HSE run on HgAlSbTe [Pmn21] finished: calculated least direct gap = 1.14 eV
r2SCAN, for the best-conducting or the mean polarisation run on magnesium zirconium nitride (MgZr2N3) [C2/c, monoclinic] finished: energy of the lowest plasmon for the best-conducting or the mean polarisation = 2.03 eV
the Boltzmann equation for a metal (r2SCAN, scaled by Ziman's formula, with PBEsol's spin-orbit correction) run on Ti4RuOs3 [R-3m] finished: phonon-limited resistivity at 77 K by Ziman's formula in r2SCAN, with any correction for spin-orbit coupling = 0.59 μΩ cm
r²SCAN run on Sr2SiB2O7 [P21, monoclinic], nonmagnetic calculation finished: energy of formation = -2.97 eV per atom